Simulation summary

Task: estimate the HSE06 result for Sc4SbTe3S (space group Cm).
Answer: volume per atom 26 Å³/atom